Formula & Symmetry & System & experiment & Method & Remark & E_form [eV/atom] \\
\hline
Cd3SSeTe & Imm2 & - & - & PET-OMAD-S (machine-learned potential) & - & -0.50 \\
Y2O3 & R-3c & - & Y2O3 (C): formation enthalpy -1905.3 kJ/mol (298 K) & SevenNet-l3i5 (machine-learned potential) & - & -3.51 \\
AuIn3 & P63/mmc & - & - & PET-OMat-S (machine-learned potential) & - & -0.06 \\
Li2Pt & P6/mmm & - & - & PBE & - & -0.53 \\
rock-salt ZnO & - & - & ZnO (P63mc): formation enthalpy -85 kcal/mol (298 K) & SevenNet-0+D3(BJ) (machine-learned potential) & - & -1.39 \\
W2MoO9 & Cmmm & - & - & PBE & - & -2.06 \\
GeBiSbS4 & I-4m2 & - & - & PBE & - & -0.21 \\
Zn4GeSiO8 & I-4 & - & - & SevenNet-0 (machine-learned potential) & - & -1.82 \\
Ga3PAsSb & Cm & - & - & LDA & doubtful: it includes the strain energy of another functional's geometry & -0.25 \\
Hf2PtNiSi2 & P21/m & - & - & PBEsol & - & -1.07 \\
CuNi3Sn2Bi & Cm & - & - & revTPSS & doubtful: it includes the strain energy of another functional's geometry & -0.08 \\
TaNbW2Se8 & Cmmm & - & - & LDA & - & -0.41 \\
P2O3 & - & 2D form & - & PBEsol & - & -1.63 \\
PtSn2Nb2S10 & Cm & - & - & PET-OMAD-S+D3(BJ) (machine-learned potential) & - & -0.74 \\
SnZn6O7 & Imm2 & - & - & LDA & - & -1.73 \\
In3AlO6 & R3 & - & - & LDA & - & -2.16 \\